{"compound": "Mg4Zn2Se5Te", "space_group": "P3m1", "method": "PET-MAD-S 1.6 (machine-learned potential)", "elastic constant C44 [GPa]": 15.35, "Poisson's ratio (Hill average)": 0.325, "longitudinal speed of sound in a polycrystal [km/s]": 4.298, "transverse speed of sound in a polycrystal [km/s]": 2.190, "elastic Debye temperature [K]": 246.1}
{"compound": "Hf3Zr2Se7Te3", "space_group": "P3m1", "method": "HSE06+D3(BJ)", "remark": "doubtful: it includes the strain energy of another functional's geometry", "formation energy [eV per atom]": -1.36}